formula  space group  system  theory  remark  ΔE_sub [eV]
W2RuNi  P4/mmm  Ir_Ru, substitution level 1/8  r2SCAN+SOC  -  -0.61
Ti6Ga2C  P-62m  Nb substituting for Ti (14-fold site), 1 in 18  DFT-LDA  doubtful: it includes the strain energy of another functional's geometry  0.36
BiRu3O6  R3  Pb_Ru (site 2 of 3), substitution level 1/9  r2SCAN meta-GGA  -  0.20
MoO2 (molybdenum dioxide)  Fm-3m  P_O, substitution level 1/32  GGA-PBEsol  doubtful: the cell isn't fully relaxed  6.17
cubic BaFeO3  Pm-3m  Sn substituting for Fe, 1 in 8  r2SCAN+rVV10  doubtful  -1.00
Ba2MgRuO6  Fm-3m  Zn_Mg, substitution level 1/4  r2SCAN+rVV10  not the ground state  3.02
K2Ca2PAs  P4mm  Si_As, substitution level 1/4  WC  doubtful: it includes the strain energy of another functional's geometry  2.95
In3SeF7  -  O substituting for F (site 1 of 3) in a sheet, 1 in 21  r2SCAN+rVV10  doubtful: it includes the strain energy of another functional's geometry  3.21